{"compound": "tetragonal Na2HgSe2", "space_group": "I4/mmm, #139", "system": "+1.6% biaxial strain in the (001) plane, other dimensions held", "method": "GW (G0W0@r2SCAN)", "calculated band gap [eV]": 2.85}
{"compound": "monoclinic PdTeO4", "space_group": "C2/c, #15", "method": "DSH", "calculated band gap [eV]": 3.15}
{"compound": "CsNaTeBr4Cl2", "space_group": "C2", "method": "DFT-HSE06", "calculated band gap [eV]": 3.48}
{"compound": "tetragonal MgCoGe", "space_group": "P4/nmm, #129", "system": "+1.5% biaxial strain in the (001) plane", "method": "DFT-HSE06", "calculated band gap [eV]": 0.00}
{"compound": "rutile SnO2", "system": "-0.8% uniaxial strain along [110]", "method": "HISS", "calculated band gap [eV]": 4.44, "measured": "unstrained SnO2 (P42/mnm): band gap = 3.5 eV (approximate)"}
{"compound": "orthorhombic ordered TiNbSe0.5S0.5", "space_group": "Imma, #74", "system": "+1.12% shear strain between [010] and [001]", "method": "HSE12s", "calculated band gap [eV]": 0.00}
{"compound": "monoclinic ordered Ba2ZnSb1.5P0.5", "space_group": "Cm, #8", "method": "DFT-PBEsol", "calculated band gap [eV]": 0.38}
{"compound": "cubic Ni3SnN", "space_group": "Pm-3m, #221", "method": "DFT (LDA)", "calculated band gap [eV]": 0.00}
{"compound": "triclinic Ag2ZnSiSeS3", "space_group": "P1, #1", "method": "DFT-HSE06", "calculated band gap [eV]": 2.59}
{"compound": "monoclinic Ba2Cu2HfSe4S", "space_group": "Cm, #8", "method": "DFT-HSE06", "calculated band gap [eV]": 0.85}
{"compound": "hexagonal Ba2PdCuP2", "space_group": "P-6m2, #187", "method": "DFT-HSE06", "calculated band gap [eV]": 0.00}
{"compound": "Ca2AlTaO6", "space_group": "R-3", "method": "DFT-HSE06", "calculated band gap [eV]": 5.82}